Ag3O8P2 in P-1, #2 by r2SCAN → C11 97.1 GPa, C12 53.0 GPa, C13 60.0 GPa, C22 81.9 GPa, C23 44.7 GPa, C33 149 GPa
AsIn3Te3 in Cm, #8 by r²SCAN+rVV10 → C46 4.6 GPa